When the (001) surface of MgHf2O5 [Cmcm] (10.4 Å film) is calculated with optB88-vdW (remark: doubtful: it includes the strain energy of another functional's geometry), the surface energy is 1.9 J/m2.

When a (101̄0) slab of YNi₂CuGa₄ [R3̄m, #166] (t_film = 5.8 Å) is calculated with DFT-PBEsol (remark: doubtful: the cells may differ in a second way, such as a distortion that only some of them made, so their differences needn't come from the stated change), the surface energy is 1.6 J/m2.

We ran DFT-r2SCAN on a (112̄0) slab of RbWCl₆ [R3̄m, #166] (t_film = 4.7 Å) and found that its surface energy is 0.1 J/m2.

When a (112̄0) slab of wurtzite AlAs (t_film = 6.0 Å) is calculated with rSCAN (remark: doubtful: it includes the strain energy of another functional's geometry), the surface energy is 0.8 J/m2.